First-principles data

Crystal  Symmetry  Theory  Result  experiment
strontium calcium telluride Sr$_2$CaTe$_3$  #164  r2SCAN shifted to the HSE06 gap+SOC  refractive index at long wavelengths 2.35; electronic permittivity 5.54; refractive index at 589 nm 2.53; birefringence at long wavelengths 0.002; birefringence at 589 nm 0.003; onset of direct absorption at 1 per μm 3.08 eV  -
cesium manganese phosphide CsMn$_2$P$_2$  #139  r2SCAN  interband ε2 (0.5 eV) 10; interband ε2 (0.75 eV) 4.2; interband ε2 (1 eV) 2.4; interband ε2 (1.25 eV) 2.6; interband ε2 (1.5 eV) 5.2; interband ε2 (2 eV) 11  -
hafnium nickel arsenide HfNi$_4$As$_2$  #136  r2SCAN  states at the Fermi level 0.84 per eV per atom  -
Ba-Ca-La-Pt compound BaCaLa$_2$Pt  #123  r2SCAN  width of hyperbolic range 0.00 eV; mean interband ε2 from 800 to 2500 nm 30  -
strontium tin sulfide Sr$_2$SnS$_4$  #40  r2SCAN+rVV10  shear modulus 19.4 GPa; Young's modulus 49.8 GPa; Poisson ratio 0.28; density 3.75 g/cm³; hydrostatic bulk modulus 36.6 GPa; universal anisotropy index 0.34  Sr2SnS4 (orthorhombic): density = 3.66 g/cm³ (calculated from larger X-ray cell)
Eu$_2$SiTe$_2$S$_2$  #11  r2SCAN+rVV10  nearest neighbours (Si–S) 2.13 Å; nearest neighbours (Si–Te) 2.49 Å; nearest neighbours (Eu–S) 2.99 Å  -
SrLa4Al5  P4/mmm  r2SCAN  permittivity at 633 nm (ε1) -4.4; permittivity at 633 nm (ε2) 23  -
ZrB  Pnma  r2SCAN  shear modulus 144 GPa; Young's modulus 340 GPa; Poisson ratio 0.18; density 6.23 g/cm³; hydrostatic bulk modulus 176 GPa; universal anisotropy index 0.17  ZrB (cubic, Fm-3m): density = 6.48 g/cm³ (theoretical density)